We ran ωB97M-V/SMD//B3LYP-D4 with no outer waters on [In(C₇H₆N₂)(OH)(H₂O)₄]²⁺(aq) (octahedral, singlet, ligand bound by 1 ring N, protonated at ring N; ligand, in any protonation state: benzimidazole) and found that its Wiberg bond order between indium and the coordinated ring nitrogen is 0.43, its In–OH Wiberg bond index is 0.61, its minimum In–water Wiberg bond order is 0.26 and its largest In–water Wiberg bond order is 0.27.